First-principles data

According to PET-OMat-S (machine-learned potential), the (110) surface of Cs3K2Cl5 (P4/mmm) (8.6 Å film) has a surface energy γ of 0.1 J/m^2.
According to WC, the (110) surface of Zr2OsCu (P4/mmm) (9.2 Å film) (remark: doubtful: it includes the strain energy of another functional's geometry) has a surface energy γ of 1.8 J/m^2.
According to DFT (PBEsol), the (001) surface of TaNb2Al9 (Immm) (11.5 Å film) has a surface energy γ of 2.1 J/m^2.
At the DFT (PBE) level, the (010) N3Nb2Ta surface (Amm2, #38) (7.4 Å slab) shows a surface energy γ of 2.9 J/m^2.
At the DFT-LDA level, the (11-20) Au2Ba surface (P6/mmm, #191) (9.6 Å slab) (remark: doubtful: it includes the strain energy of another functional's geometry) shows a surface energy γ of 0.8 J/m^2.
According to DFT (PBE), the (100) orthorhombic GeN2Zn surface (8.2 Å slab) (remark: doubtful: it includes the strain energy of another functional's geometry) has a surface energy γ of 1.6 J/m^2.
According to vdW-DF-cx, the (100) IrO2 surface (P42/mnm, #136) (11.2 Å slab) (remark: doubtful: it includes the strain energy of another functional's geometry) has a surface energy γ of 2.4 J/m^2.
According to r2SCAN meta-GGA, the (001) cubic CV surface (10.3 Å slab) has a surface energy γ of 1.4 J/m^2. As measured, CV (Fm-3m) has a mean surface energy of 1.35 J/m².